{"compound": "a-InGaZnO₄ model prepared by cooling at 3 K/ps", "system": "O atom (bonded to 1 In and 3 Zn at 1.90 to 2.39 Å), defect-free, quenched sample 1", "method": "HSE06 on r2SCAN geometries", "remark": "such values missed their lab check; a learned potential made the glass; the sign means little, as η is near 1", "quadrupole coupling C_Q of ¹⁷O [MHz]": -3.63}